Computed values

potassium trichlorocadmate [Pm-3m, cubic] | PBEsol | V/N 27.4 A^3/atom
RuNiPt2 intermetallic [P4/mmm, tetragonal] | PBEsol | density of electronic states g(E) within roughly 0.2 eV on either side of the Fermi level 1.425 states/eV per atom | mean Fermi velocity ⟨vF⟩ 2.536 10⁵ m/s | spin polarization near EF -20.09 % | largest single-site spin moment (m_max) 0.313 Bohr magnetons